Simulation summary

Compound; Space group; Functional; Remark; Energy of mixing from Cu3Ge and Cu3Ga in the Pmmn structure [meV/atom]
Cu12Ga3Ge (copper gallium germanide); Fmm2; DFT-PBEsol; doubtful; 0.064